GaCl₃ on α-quartz SiO₂(0001) with 9.7 geminal silanols per nm² (non-dissociative adsorption, θ = 0.70 nm⁻²) was studied in r2SCAN+rVV10 (remark: this method missed its lab check; counts from the monomer, though the vapour can be largely dimers), where its adsorption energy (negative if bound) equals -1.26 eV.
Within ωB97M-V//r2SCAN+rVV10, Hf(NEtMe)4 adsorbed on Si(111), with one H on each top Si atom (non-dissociative adsorption, θ = 0.65 nm⁻²) (remark: not checked against measurements) is found to have an adsorption energy (negative if bound) of -0.79 eV.
Within ωB97M-V//r2SCAN+rVV10, borazine adsorbed on hydroxylated α-Al2O3(0001), with 15.3 bridging OH per nm² (non-dissociative adsorption, θ = 0.73 nm⁻²) (remark: not checked against measurements) is found to have an adsorption energy (negative if bound) of -0.56 eV.
Within RPA@PBEsol//r2SCAN+rVV10, pyridine adsorbed on hydroxylated monoclinic HfO2(001), with 7.6 bridging OH per nm² (non-dissociative adsorption, θ = 0.95 nm⁻²) (remark: not checked against measurements) is found to have an adsorption energy (negative if bound) of -0.96 eV.